Simulation summary

1. Tl2InTaS2 in R3m, no. 160: r²SCAN+rVV10 second-largest principal plasma energy ħω_p as a fraction of the largest 1, solar absorptivity of a planar surface 32 %, visible light transmission (VLT) at 10 nm film thickness 46 %, plasmonic quality factor −ε1/ε2 at 633 nm 1.15, optical reflectance for 633 nm light 64 %, reflectivity difference ΔR between polarisations at λ = 633 nm 50 points
2. LiCoPd2 in P-6m2, no. 187: DFT (r2SCAN) calculated E_gap 0.00 eV
3. LuHg2 in P6/mmm, no. 191: DFT (r2SCAN) ΔHf -0.37 eV atom⁻¹
4. Sc3Mg7N2 in P-3m1, no. 164: DFT (r2SCAN) formation energy ΔEcp relative to the most competing phases 14 meV/atom, density of states at the Fermi level 0.41 per eV per atom
5. CuZn4O5 in I-4, no. 82: r²SCAN+U formation energy ΔEcp relative to the most competing phases 75 meV/atom
6. NaLaPt2O6 in P21/m, wavelength: 288: hybrid DFT (HSE06) HSE06 refractive index at 288 nm 2.91, HSE06 birefringence at 288 nm 0.498
7. BaIn2Bi in Cmcm, no. 63: r²SCAN+rVV10 total magnetic moment per atom 0.00 Bohr magnetons per atom
8. Eu2Ta4WMoS12 in Amm2, no. 38, temperature: 300: Boltzmann equation in r²SCAN mean phonon Γ/ω (r2SCAN, 300 K) 0.4 %, proportion of κL due to wave-like phonon tunnelling at 300 K (Boltzmann equation, r2SCAN) 1.10 %
9. Pd4S in P-42_1c, no. 114: DFT (r2SCAN) modulus of elasticity in shear 39 GPa, modulus of elasticity 108 GPa
10. K2NiZn6 in P321, no. 150: r²SCAN, from the Fermi surface average plasma frequency ωp 3.98 eV
11. V7Fe17Ga4Al4 in I4mm, no. 107: DFT (r2SCAN) bulk modulus B 131 GPa
12. güggenite (Cu2MgO3): Boltzmann equation in the hybrid HSE06 (remark: without scattering by spins) lattice thermal conductivity anisotropy ratio κ_max/κ_min at 300 K (BTE, HSE06) 1.75, LTC in the most thermally resistive direction at 300 K from the phonon Boltzmann equation at the HSE06 level 12.60 W m⁻¹ K⁻¹, average lattice thermal conductivity at 300 K (HSE06) 17.06 W m⁻¹ K⁻¹